HSE06 on r2SCAN geometries gives an O atom (bonded to 2 In and 2 Zn at 1.88 to 2.27 Å) in a-InGaZnO₄ at a low density of 5.24 g/cm³ (quenched structure 5, no defects) (remark: such values missed their lab check; a learned potential made the glass) a quadrupole coupling C_Q of ¹⁷O of -0.81 MHz.